Simulation summary

crystal, system, method, remark, ¹⁷O quadrupolar coupling constant C_Q [MHz]
low-density non-crystalline InGaZnO4 (mass density 5.53 g/cm³), "O atom (bonded to 1 Ga and 3 Zn; to 2 Ga and 2 Zn without the defect; 3.44 Å from the defect) at interstitial H (charge -1; as a hydroxyl; nearest metals In at 2.5 Å, Ga at 2.6 Å, In at 2.8 Å, In at 2.8 Å and Zn at 2.9 Å)", LAK on r2SCAN geometries, "such values missed their lab check; a learned potential made the glass; it may ionize in a larger cell; metals trap two of the electrons, and in HSE06 such forms are almost never as stable as charge +1", -2.01